{"compound": "(100)-oriented Si slab with a 2×1 reconstruction and every dimer atom singly terminated by Cl", "system": "one impact of a neutral 50 eV Ar atom, polar angle 75° from the surface normal, flight line 0.97 Å from Cl 1.9 Å over the top and 0.70 Å from Cl 1.9 Å over the top, slab temperature 0 K, depth = distance below the highest host atom, negative if above", "method": "r2SCAN molecular dynamics", "remark": "one trajectory, not a mean", "potential energy gain after 537.4 fs [eV]": 1.14}
{"compound": "elementary step SiCl3CH3* → CH3* + SiCl3* on CoSi2(110) with mixed Co/Si termination", "method": "harmonic transition-state theory on RPBE//rev-vdW-DF2", "remark": "a lower path, on which other bonds change too, may exist", "log10 of the reverse rate coefficient in s⁻¹ per surface site at 300 °C, for unit coverages of the reacting species": -6.6, "log10 of the probability of reaction per surface impingement from the gas at 300 °C": -25.2}
{"compound": "Ru(c-CCHCHCHCHCH)* → Ru* + c-CCHCHCHCHCH* on Ru(10-11)", "method": "harmonic transition-state theory on rev-vdW-DF2", "remark": "this method missed its lab check on barriers; an adsorbate's ring lies on the surface, and has nearly left its metal", "log₁₀ of the forward rate constant k_f (s⁻¹) at 200 °C": 8.5, "log₁₀ of the forward rate constant k_f (s⁻¹) at 300 °C": 9.4, "log₁₀ of the forward rate constant k_f (s⁻¹) at 400 °C": 9.9}
{"compound": "amorphous In-Zn-O with In:Zn = 2:1", "system": "O atom (bonded to 3 In and 1 Zn; 3.16 Å from the defect) at an O vacancy holding two H (charge 0; as two H on metals; the missing O was bonded to 1 In and 2 Zn; nearest metals Zn at 2.0 Å, In at 2.1 Å, Zn at 2.3 Å, In at 3.4 Å and In at 3.4 Å)", "method": "DFT-r2SCAN", "remark": "not checked against measurements; a learned potential made the glass; with the core hole its sign may differ", "O 1s binding energy shift without final-state effects, relative to the O average in the defect-free film [eV]": 0.14, "ΔE_B(O 1s, initial state) with respect to the same site in the defect-free cell [eV]": -0.09}
{"compound": "bare W(110)", "system": "band of the antisymmetric deformation of CH3 bonded to N (the lower in wavenumber of 2 such; 2 modes per cell) at the reacting site after the step SiMe3(NMe2) → SiMe3* + NMe2*, 1.1 nm² cell", "method": "r2SCAN+rVV10", "remark": "not checked against measurements; the product may have lower forms", "out-of-plane IR intensity per cell [km/mol]": 0.0}
{"compound": "reactant complex of the gas-phase abstraction Rh(EtCp)(cod) + CH3 → Rh(cyclo[CH2CH2CHCHCH2CHCHCH])(EtCp) + CH4", "system": "doublet; cod: 1,5-cyclooctadiene", "method": "ωB97X-D3(BJ)", "C-H internuclear distance for the bond broken in going from reactants to products [Å]": 1.10, "Mayer bond index of the C-H bond that the reaction cleaves": 0.94, "separation of the carbon and hydrogen atoms between which the reaction forms a bond [Å]": 5.31, "bond order (Mayer) of the C–H bond formed on going from reactants to products": 0.00}
{"compound": "F/Ir(100) with 13.6 F atoms nm⁻² adsorbed on the originally clean surface", "system": "removal of one surface atom as IrF(g), 1.18 nm² supercell", "method": "RPBE//r2SCAN+rVV10", "remark": "not checked against measurements; an upper bound", "energy cost of removal at the easiest site found, with any ligands abstracted from the surface [eV]": 5.07}
{"compound": "α-quartz silicon dioxide", "space_group": "P3_221", "system": "Zr on the Si site paired with Zr on the Si site (ZrSi–ZrSi), charge -1, spin 1/2, about C1 symmetry, nucleus: O with 1 Si at 1.59 Å and 1 Zr at 1.97 Å, 1.97 Å from the atom with the most spin", "method": "r2SCAN on HSE06 geometries", "remark": "a lower, rearranged state exists; in a test radical the isotropic part was over 25% off the all-electron value", "¹⁷O A_iso [MHz]": -14.1, "anisotropic ¹⁷O hyperfine coupling constant b (A∥ = a + 2b) [MHz]": -2.52}
{"compound": "unmodified MgO (100) surface", "system": "ordered monolayer of the thiol C10H5F17S (R-SH → RS* + H*, R = 1H,1H,2H,2H-perfluorodecyl, H* on a surface anion), coverage 3.25 molecules nm⁻², 2 per surface cell", "method": "optB88-vdW on rev-vdW-DF2 geometries", "remark": "not checked against measurements; protons moved, so the layer isn't quite the equation's product", "energy change per molecule on reaction of the gas with the uncoated surface (negative if energy is released) [eV]": -1.64}
{"compound": "hydroxylated monoclinic HfO2(-111), with 2.3 terminal OH and 2.3 bridging OH per nm²", "system": "band of the O-H stretch of hydrogen-bonded OH bonded to two Hf (the lower in wavenumber of 2 such; one mode per cell) at the reacting site after the step O-H* + O-Hf(OH)3* → (O)2Hf(OH)2* + H2O (earlier: HfCl4 binds at O-H and loses Cl as HCl, then H2O replaces the grafted group's Cl with OH, releasing HCl (three times)), 1.3 nm² cell", "method": "DFT-PBEsol", "remark": "not checked against measurements; the product may have lower forms", "out-of-plane IR intensity per cell [km/mol]": 36}
{"compound": "gaseous MgH(NEt2)", "system": "name: (diethylamido)hydridomagnesium", "method": "binary-encounter-Bethe (BEB) theory on G0W0 levels//ωB97X-D3(BJ)", "remark": "not checked against measurements", "electron energy at the peak of the ionisation cross section [eV]": 68}
{"compound": "polar orthorhombic (space group No. 29) ZrO2 with Sc on 6.25% of cation sites, compensating V_O on 1.56% and uncompensated V_O on 3.12% of O sites", "system": "zero external stress, single Zr30Sc2O61 SQS cell, concerted ferroelectric switching by O migration across the cation layers via Pbcm", "method": "DFT-r2SCAN", "remark": "not checked against measurements", "ΔE_sw (switching barrier) [meV per formula unit]": 141.2, "E_reversed − E_initial (dopants fixed in place) [meV per formula unit]": 13.9, "ferroelectric polarization P_s along c, half of the total reversal 2P_s [μC cm⁻²]": 67.5}
{"compound": "hafnium orthosilicate (HfSiO4)", "space_group": "I4_1/amd", "system": "Cu on the Hf site (CuHf), charge 0, spin 3/2, about Cs symmetry, nucleus: Cu with 6 O at 1.98 to 2.18 Å, part of the defect and with the most spin", "method": "PBEsol on HSE06 geometries", "remark": "a lower, rearranged state exists; the ground state is unsure", "net spin within the atom's Voronoi cell [electrons]": 0.939}
{"compound": "amorphous In-Zn-O with In:Zn = 1:1", "system": "O atom (bonded to 1 In and 2 Zn; 3.40 Å from the defect) at an O vacancy with one H 4.2 Å away (charge +1; as H on metal; the missing O was bonded to 3 In and 1 Zn; the metals nearest to the vacant site are In at 2.0 Å, In at 2.3 Å, In at 2.5 Å, Zn at 2.6 Å and Zn at 2.6 Å)", "method": "HSE06 on r2SCAN geometries", "remark": "such values missed their lab check; a learned potential made the glass", "¹⁷O quadrupolar coupling constant C_Q [MHz]": 3.52}
{"compound": "interstitial H in amorphous Sn-Zn-O with an Sn/Zn atomic ratio of 1/1", "system": "N = 155 atoms, sample 3, E_F − E_CBM = 0, with respect to ½H2", "method": "HSE06 (relaxed in HSE06)", "remark": "a learned potential made the glass; the activation energy is too high, to judge by measurements on In-Ga-Zn oxides", "E_f + E_m (lowest formation energy, long-range migration barrier), q = +1 [eV]": 0.06}
{"compound": "amorphous In2O3", "system": "O atom (of a hydroxyl; neighbours In at 2.23 Å (which has 5 O), In at 2.31 Å (5 O), In at 2.38 Å (5 O); H at 0.980 Å; 0.98 Å from the defect) at interstitial H (charge +1; as a hydroxyl; nearest metals In at 2.6 Å, In at 2.7 Å, In at 2.8 Å, In at 2.9 Å and In at 2.9 Å)", "method": "r2SCAN with a full core hole", "remark": "such values missed their lab check; a learned potential made the glass", "O K-edge onset energy relative to that of the same atom in the defect-free cell [eV]": 2.24, "O K-edge XAS centroid shift vs. the same atom in the defect-free structure [eV]": 0.98}